Calculated properties

AlN(0001), with NH2 on three in four of the top Al atoms and NH3 on the rest, carrying the product of Ru(chd)(CO)3 → Ru(chd)(CO)2* + CO, H2 adsorbed, supercell area 1.00 nm², p_gas = 10 Pa by transition-state theory on r2SCAN+rVV10 (remark: not checked against measurements; the polar slab has an unscreened field) → log10 of the equilibrium fractional coverage by the intact molecule, ignoring reactions (250 °C) -7.6
amorphous Al2O3 with 7.2×10¹⁴ OH/cm², reaction O-H* + MoCl5 → O-MoCl4* + HCl at a full inhibitor layer of benzoic acid (bound by PhCOOH + OH* → C7H5O2* + H2O; 4.5 per nm²), supercell area 1.11 nm², p_gas = 10 Pa by transition-state theory on HSE06-D3(BJ)//r2SCAN+rVV10 (remark: not checked against measurements; from a constrained structure, not a true saddle; its electronic state is in doubt; one patch of a glass that a learned potential made; the final products' energy is unknown; the slab has a lower form; with estimated vibrations) → log10 of the net rate per site in s⁻¹, ignoring competing reactions (250 °C) -43.0, log10 of the net rate per site in s⁻¹, ignoring competing reactions (400 °C) -34.0, log10 of the net rate per site in s⁻¹, ignoring competing reactions (550 °C) -28.2
clean W(110) surface, reaction Hf(NMe2)4 → C8H23HfN4* + H* (by C-H scission; Hf(NMe2)4 = tetrakis(dimethylamido)hafnium) at a full inhibitor layer of diethyl disulfide (bound by Et2S2 → 2 C2H5S*; 2.7 per nm²), 1.48 nm² of surface per supercell by r2SCAN+rVV10 (remark: the inhibitors move aside, over an unknown barrier) → reacting C-H distance at the transition state 1.82 Å, reacting H-W distance at the transition state 1.89 Å, reacting C-W distance at the transition state 3.09 Å
clean C54-TiSi2(001) surface, H2 adsorbed on a full inhibitor layer of trimethoxy(propyl)silane (bound by Si(nPr)(OMe)3 → SiC5H13O2* + CH3O*; 1.3 per nm²), 1.57 nm² of surface per supercell by r2SCAN+rVV10 (remark: the slab has a lower form) → shortest distance from the molecule's H to the surface's Ti 2.01 Å, elongation of the molecule's most stretched H-H bond on adsorption 7 %
clean Cu(110) surface, reaction Ru(EtCp)2 → C14H17Ru* + H* (by C-H scission; Ru(EtCp)2 = bis(ethylcyclopentadienyl)ruthenium) at a full inhibitor layer of (dimethylamino)trimethylsilane (bound by SiMe3(NMe2) → SiC5H14N* + ½ H2; 1.9 per nm²), less one molecule per cell,, supercell area 1.08 nm², p_gas = 10 Pa by transition-state theory on rev-vdW-DF2//r2SCAN+rVV10 (remark: not checked against measurements; with estimated vibrations) → Arrhenius activation energy of the reaction from the adsorbed state (250 °C) 1.22 eV, log10 of the rate constant of the reaction from the adsorbed state in s⁻¹ (250 °C) 1.3, log10 of the reverse rate constant in s⁻¹ (250 °C) 3.5, log10 of the reaction probability per collision (250 °C) -5.2
bare Ru(0001), HfCl4 adsorbed on a full inhibitor layer of imidazole (bound by imidazole → C3H3N2* + ½ H2; 4.4 per nm²), less one molecule per cell,, 1.57 nm² cell, gas at 10 Pa by transition-state theory on r2SCAN+rVV10 (remark: not checked against measurements; with estimated vibrations) → log10 of the equilibrium fractional coverage by the intact molecule, ignoring reactions (250 °C) 0.0
amorphous WO3 with 4.1 OH per nm² (a model of tungsten's native oxide), carrying the product of O-H* + Ru(EtCp)(NC4H4) → O-Ru(EtCp)* + pyrrole, reaction Ru(EtCp)* + H2 → RuH(EtCp)* + H* (with that H on an atom that held the fragment), 1.46 nm² cell by optB88-vdW//r2SCAN+rVV10 (remark: not checked against measurements; includes a rearrangement of the surface; one patch of a glass that a learned potential made; the reference surface relaxed to a lower form) → activation barrier (from the adsorbed state) 1.33 eV
disordered RuO2 layer on Ru(0001), with 3.8 OH per nm² (a model of ruthenium's native oxide), reaction O-H* + Ru(tmm)(CO)3 → O-Ru(CO)3(tmm·H)* (Ru(tmm)(CO)3 = tricarbonyl(trimethylenemethane)ruthenium) at a full inhibitor layer of pyridine (bound by pyridine → pyridine*; 1.9 per nm²), less one molecule per cell,, 1.57 nm² cell by rev-vdW-DF2//r2SCAN+rVV10 (remark: not checked against measurements; its electronic state is in doubt; one patch of a glass that a learned potential made; other bonds change too) → reaction energy (from the separated reactants to the adsorbed products) -1.01 eV
amorphous TiO2 with 4.1 OH per nm², carrying the product of O-H* + Mo(cht)(CO)3 → O-Mo(CO)3(cht·H)*, reaction Mo(CO)3(cht·H)* + H2 → MoH(CO)3* + cht·H2, 1.46 nm² cell, gas at 10 Pa by transition-state theory on HSE06-D3(BJ)//r2SCAN+rVV10 (remark: not checked against measurements; one patch of a glass that a learned potential made; with estimated vibrations) → log10 of the net rate per site in s⁻¹, ignoring competing reactions (150 °C) -8.6, log10 of the net rate per site in s⁻¹, ignoring competing reactions (250 °C) -6.5, log10 of the net rate per site in s⁻¹, ignoring competing reactions (350 °C) -5.0, log10 of the net rate per site in s⁻¹, ignoring competing reactions (450 °C) -3.9
pristine NiSi(010) in the Pnma setting, where b is the smallest lattice parameter, reaction C4H9S* → C4H9* + S* at a full inhibitor layer of butanethiol (bound by BuSH → C4H9S* + H*; 4.4 per nm²), 1.13 nm² of surface per supercell by optB88-vdW//r2SCAN+rVV10 (remark: r2SCAN+rVV10 missed its lab check on layers' densities and losses; a lower path may exist; the slab has a lower form) → activation barrier 0.45 eV
bare Rh(111), reaction [C4H9S]* + MoCl5 → Cl* + [C4H9S]MoCl4 at a full inhibitor layer of butanethiol (bound by BuSH → C4H9S* + ½ H2; 7.0 per nm²), less one molecule per cell,, 0.99 nm² cell, gas at 10 Pa by transition-state theory on optB88-vdW//r2SCAN+rVV10 (remark: not checked against measurements; a higher saddle may lie on the way; a lower path may exist; each molecule is taken to wait as the bound ion; from a constrained structure, not a true saddle; its electronic state is in doubt; r2SCAN+rVV10's magnetism here may be an artefact; the adsorbed precursor is ionized, so this holds only at about one per cell; the reference layer relaxed to a lower form; the true top may be higher; with estimated vibrations) → log10 of the rate constant of the reaction from the adsorbed state in s⁻¹ (400 °C) -17.8
hydroxylated rutile SnO2(110), with 4.7 terminal OH and 4.7 bridging OH per nm², reaction O-H* + MoCl5 → O-MoCl4* + HCl, 1.29 nm² cell by optB88-vdW//r2SCAN+rVV10 (remark: r2SCAN+rVV10 missed its lab check on barriers; other bonds change too; sensitive to the slab's thickness; the saddle may be that of another motion) → transition-state energy (relative to the separated reactants) -1.15 eV
clean TiN(100), reaction AlH3(NMe3) → AlH2(NMe3)* + H* (AlH3(NMe3) = trihydrido(trimethylamine)aluminium), supercell area 1.16 nm², p_gas = 10 Pa by transition-state theory on r2SCAN+rVV10 (remark: this method missed its lab check on sticking probabilities; its electronic state is in doubt; with estimated vibrations) → log10 of the prefactor of the reaction from the adsorbed state in s⁻¹ (250 °C) 13.9, log10 of the rate constant of the reaction from the adsorbed state in s⁻¹ (250 °C) 0.3
hydroxylated (0001) surface of hexagonal La2O3 with 10.0 OH groups per nm², reaction O-H* + MoCl5 → O-MoCl4* + HCl at a full inhibitor layer of butanethiol (bound by BuSH + OH* → C4H9S* + H2O; 5.8 per nm²), supercell area 1.20 nm², p_gas = 10 Pa by transition-state theory on rev-vdW-DF2//r2SCAN+rVV10 (remark: not checked against measurements; from a constrained structure, not a true saddle; the slab has a lower form; the surface has many forms, and lower ones may exist; with estimated vibrations) → log10 of the rate constant of the reaction from the adsorbed state in s⁻¹ (400 °C) -24.1
amorphous SiO2 (4.1 OH per nm²) after chemisorption of (ethylcyclopentadienyl)(pyrrolyl)ruthenium as O-Ru(EtCp)* at O-H* sites with release of pyrrole, H2 adsorbed, supercell area 1.45 nm², p_gas = 10 Pa by transition-state theory on HSE06-D3(BJ)//r2SCAN+rVV10 (remark: not checked against measurements; one patch of a glass that a learned potential made; the precursor's own reaction is doubtful; the slab has a lower form) → log10 of the equilibrium fractional coverage by the intact molecule, ignoring reactions (250 °C) -6.7
clean Co(0001) surface, H2O adsorbed on a full inhibitor layer of (dimethylamino)trimethylsilane (bound by SiMe3(NMe2) → SiC5H14N* + ½ H2; 2.0 per nm²), supercell area 1.47 nm², p_gas = 10 Pa by transition-state theory on rev-vdW-DF2//r2SCAN+rVV10 (remark: r2SCAN+rVV10 missed its lab check on layers' densities and losses) → log10 of the equilibrium fractional coverage by the intact molecule, ignoring reactions (250 °C) -7.0